With HSE06, we obtain for a (11-20) film of AlGa3PSb3 (about 8 Å thick (on the ordered crystal's own axes)) a computed energy band gap of 1.5 eV.
Calculations on tetragonal YLa2P2 (space group P4/mbm) with vdW-DF-cx yield a computed energy band gap of 0.0 eV.
With HSE06, we obtain for trigonal Hg5CdTe6 (space group P31m) a computed energy band gap of 0.2 eV.
Calculations on orthorhombic SnBa3Cl2 (space group Immm) with HSE03 yield a computed energy band gap of 0.0 eV.